Computed values

Formula; Case; Method; Remark; Result
a-Al2O3 with a surface OH coverage of 7.2 per nm²; reaction OH* + BuPO3H2 → O2P(OH)Bu* + H2O (BuPO3H2 = butylphosphonic acid), 1.11 nm² supercell, gas pressure 10 Pa; transition-state theory on HSE06-D3(BJ)//r2SCAN+rVV10; "r2SCAN+rVV10 missed its lab check on sticking probabilities; no saddle was found; one patch of a glass that a learned potential made; other bonds change too; the path is probably at a poor site; the slab has a lower form; with estimated vibrations"; "log10 of the net rate per site in s⁻¹, ignoring competing reactions (150 °C) -5.7; log10 of the net rate per site in s⁻¹, ignoring competing reactions (250 °C) -1.3; log10 of the net rate per site in s⁻¹, ignoring competing reactions (350 °C) 1.6; log10 of the net rate per site in s⁻¹, ignoring competing reactions (450 °C) 3.4"
Ru (0001), bare; "reaction [C2H5S]* + HfCp(NMe2)3 → NMe2* + [C2H5S]Hf(C5H5)(NMe2)2 (HfCp(NMe2)3 = (cyclopentadienyl)tris(dimethylamido)hafnium) at a full inhibitor layer of ethanethiol (bound by EtSH → C2H5S* + ½ H2; 6.3 per nm²), 1.57 nm² supercell, gas pressure 10 Pa"; transition-state theory on r2SCAN+rVV10; "not checked against measurements; a structure isn't fully relaxed; an inhibitor lifts off the surface, over an unknown barrier; from a constrained structure, not a true saddle; the final products' energy is unknown; with estimated vibrations"; "log10 of the net rate per site in s⁻¹, ignoring competing reactions (150 °C) -63.1; log10 of the net rate per site in s⁻¹, ignoring competing reactions (250 °C) -52.4; log10 of the net rate per site in s⁻¹, ignoring competing reactions (350 °C) -45.1"
bare Cu(111); "reaction [C6H5N]H* + SiH3(NiPr2) → [C6H5N]SiH3* + HNiPr2 (SiH3(NiPr2) = (diisopropylamino)silane) at a full inhibitor layer of aniline (bound by aniline → C6H6N* + ½ H2; 5.4 per nm²), 1.48 nm² cell, gas at 10 Pa"; transition-state theory on optB88-vdW//r2SCAN+rVV10; "not checked against measurements; from a constrained structure, not a true saddle; the final products' energy is unknown; with estimated vibrations"; "log10 of the net rate per site in s⁻¹, ignoring competing reactions (150 °C) -75.2; log10 of the net rate per site in s⁻¹, ignoring competing reactions (250 °C) -61.1; log10 of the net rate per site in s⁻¹, ignoring competing reactions (350 °C) -51.5"
disordered RuO2 layer on Ru(0001), with 3.8 OH per nm² (a model of ruthenium's native oxide); "reaction O-H* + Hf(NMe2)4 → O-Hf(NMe2)3* + HNMe2 (Hf(NMe2)4 = tetrakis(dimethylamido)hafnium) at a full inhibitor layer of (dimethylamino)trimethylsilane (bound by SiMe3(NMe2) + H* → SiC3H9* + C2H7N; 2.5 per nm²), less one molecule per cell,, 1.57 nm² cell, gas at 10 Pa"; transition-state theory on rev-vdW-DF2//r2SCAN+rVV10; "not checked against measurements; from a constrained structure, not a true saddle; its electronic state is in doubt; one patch of a glass that a learned potential made; the top may be a constrained point on the way into the layer; with estimated vibrations"; "log10 of the net rate per site in s⁻¹, ignoring competing reactions (150 °C) -1.2; log10 of the net rate per site in s⁻¹, ignoring competing reactions (250 °C) -1.6; log10 of the net rate per site in s⁻¹, ignoring competing reactions (350 °C) -1.9"
amorphous Ta2O5 at a coverage of 4.7 OH/nm² after conversion of one O-H* site to O-Ru(EtCp)* by Ru(EtCp)₂ with release of EtCpH; reaction Ru(EtCp)* + H2 → RuH(EtCp)* + H* (with that H on an atom that held the fragment), 1.27 nm² supercell, gas pressure 10 Pa; transition-state theory on HSE06-D3(BJ)//r2SCAN+rVV10; "not checked against measurements; one patch of a glass that a learned potential made; the adsorbed molecule has a nearly broken bond; the product can fall back, so it assumes a further step that takes 1 s; the slab has a lower form"; "log10 of the net rate per site in s⁻¹, ignoring competing reactions (150 °C) -14.4; log10 of the net rate per site in s⁻¹, ignoring competing reactions (250 °C) -13.7; log10 of the net rate per site in s⁻¹, ignoring competing reactions (350 °C) -13.2; log10 of the net rate per site in s⁻¹, ignoring competing reactions (450 °C) -12.9"
W (110), bare; "reaction HfCp2Cl2 → Hf(C5H5)2Cl* + Cl* (HfCp2Cl2 = dichlorobis(cyclopentadienyl)hafnium) at a full inhibitor layer of acetic acid (bound by AcOH → C2H3O2* + ½ H2; 7.4 per nm²), 1.48 nm² supercell, gas pressure 10 Pa"; transition-state theory on rev-vdW-DF2//r2SCAN+rVV10; "not checked against measurements; from a constrained structure, not a true saddle; the final products' energy is unknown; with estimated vibrations"; "log10 of the net rate per site in s⁻¹, ignoring competing reactions (150 °C) -73.1; log10 of the net rate per site in s⁻¹, ignoring competing reactions (250 °C) -59.5; log10 of the net rate per site in s⁻¹, ignoring competing reactions (350 °C) -50.2"
amorphous SiO2 with 4.1 OH per nm²; "reaction O-H* + Ru(tmm)(CO)3 → O-Ru(CO)3(tmm·H)* (Ru(tmm)(CO)3 = tricarbonyl(trimethylenemethane)ruthenium) at a full inhibitor layer of acetic acid (bound by AcOH + OH* → C2H3O2* + H2O; 3.4 per nm²), 1.45 nm² cell, gas at 10 Pa"; transition-state theory on r2SCAN+rVV10; "not checked against measurements; an unconfirmed saddle; one patch of a glass that a learned potential made; the product can fall back, so it assumes a further step that takes 1 s; the slab has a lower form; with estimated vibrations"; "log10 of the net rate per site in s⁻¹, ignoring competing reactions (150 °C) -24.4; log10 of the net rate per site in s⁻¹, ignoring competing reactions (250 °C) -22.5; log10 of the net rate per site in s⁻¹, ignoring competing reactions (350 °C) -21.2"
Cu2O(100) slab with 5.6 bridge-bonded OH per nm² (native Cu oxide model); reaction Mo(CO)6 → Mo(CO)5* + CO, 1.43 nm² supercell, gas pressure 10 Pa; transition-state theory on optB88-vdW//r2SCAN+rVV10; r2SCAN+rVV10 missed its lab check on sticking probabilities; "log10 of the net rate per site in s⁻¹, ignoring competing reactions (150 °C) -7.0; log10 of the net rate per site in s⁻¹, ignoring competing reactions (250 °C) -5.8; log10 of the net rate per site in s⁻¹, ignoring competing reactions (350 °C) -5.0; log10 of the net rate per site in s⁻¹, ignoring competing reactions (450 °C) -4.4"
OH- and NH-terminated β-Si3N4(0001) (6.0 OH/nm², 6.0 NH/nm²); reaction O-H* + Hf(NEtMe)4 → O-Hf(NEtMe)3* + HNEtMe (Hf(NEtMe)4 = tetrakis(ethylmethylamido)hafnium), 1.50 nm² supercell, gas pressure 10 Pa; transition-state theory on rev-vdW-DF2//r2SCAN+rVV10; "this method missed its lab check on sticking probabilities; an upper limit; no saddle was found; the slab has a lower form"; "log10 of the net rate per site in s⁻¹, ignoring competing reactions (150 °C) 4.1; log10 of the net rate per site in s⁻¹, ignoring competing reactions (250 °C) 4.1; log10 of the net rate per site in s⁻¹, ignoring competing reactions (350 °C) 4.0; log10 of the net rate per site in s⁻¹, ignoring competing reactions (450 °C) 3.5"
hydroxylated monoclinic ZrO2(-111), with 4.5 bridging OH per nm²; "reaction Ru(tmm)(CO)3 → Ru(tmm)(CO)2* + CO (Ru(tmm)(CO)3 = tricarbonyl(trimethylenemethane)ruthenium) at a full inhibitor layer of trimethoxy(propyl)silane (bound by Si(nPr)(OMe)3 + H* → SiC5H13O2* + CH4O; 2.3 per nm²), less one molecule per cell,, 1.33 nm² cell, gas at 10 Pa"; transition-state theory on r2SCAN+rVV10; "not checked against measurements; with estimated vibrations"; "log10 of the net rate per site in s⁻¹, ignoring competing reactions (150 °C) -10.9; log10 of the net rate per site in s⁻¹, ignoring competing reactions (250 °C) -8.7; log10 of the net rate per site in s⁻¹, ignoring competing reactions (350 °C) -7.3"
clean TiN(100) surface; "reaction MoCl5 → MoCl4* + Cl* at a full inhibitor layer of butanal (bound by butanal → C4H7O* + ½ H2; 5.6 per nm²), 1.78 nm² supercell, gas pressure 10 Pa"; transition-state theory on rev-vdW-DF2//r2SCAN+rVV10; "not checked against measurements; each molecule is taken to wait as the bound ion; from a constrained structure, not a true saddle; other bonds change too; the adsorbed precursor is ionized, so this holds only at about one per cell; the inhibitors move aside, over an unknown barrier; the product can fall back, so it assumes a further step that takes 1 s; the top may be a constrained point on the way into the layer; with estimated vibrations"; "log10 of the net rate per site in s⁻¹, ignoring competing reactions (250 °C) -11.0; log10 of the net rate per site in s⁻¹, ignoring competing reactions (400 °C) -11.9; log10 of the net rate per site in s⁻¹, ignoring competing reactions (550 °C) -12.4"
Mo (110), bare; "reaction [C6H17N2Si]* + HfCl4 → Cl* + [C6H17N2Si]HfCl3* at a full inhibitor layer of bis(dimethylamino)dimethylsilane (bound by SiMe2(NMe2)2 → SiC6H17N2* + ½ H2; 2.0 per nm²), 1.54 nm² supercell, gas pressure 10 Pa"; transition-state theory on r2SCAN+rVV10; "not checked against measurements; an unconfirmed saddle; the product can fall back, so it assumes a further step that takes 1 s; with estimated vibrations"; "log10 of the net rate per site in s⁻¹, ignoring competing reactions (150 °C) -4.2; log10 of the net rate per site in s⁻¹, ignoring competing reactions (250 °C) -4.8; log10 of the net rate per site in s⁻¹, ignoring competing reactions (350 °C) -6.1"
a-HfO2 with a surface OH coverage of 6.7 per nm²; "reaction Hf(NEtMe)4 → HfC12H32N4(H)* (in which the surface's O-H bond parts, with what it took from the surface in brackets; Hf(NEtMe)4 = tetrakis(ethylmethylamido)hafnium) at a full inhibitor layer of bis(dimethylamino)dimethylsilane (bound by SiMe2(NMe2)2 + H* → SiC4H12N* + C2H7N; 1.7 per nm²), 1.19 nm² supercell, gas pressure 10 Pa"; transition-state theory on HSE06-D3(BJ)//r2SCAN+rVV10; "not checked against measurements; a product has no bond to the surface, and might desorb; one patch of a glass that a learned potential made; the product can fall back, so it assumes a further step that takes 1 s; with estimated vibrations"; "log10 of the net rate per site in s⁻¹, ignoring competing reactions (150 °C) -11.4; log10 of the net rate per site in s⁻¹, ignoring competing reactions (250 °C) -13.1; log10 of the net rate per site in s⁻¹, ignoring competing reactions (350 °C) -14.3"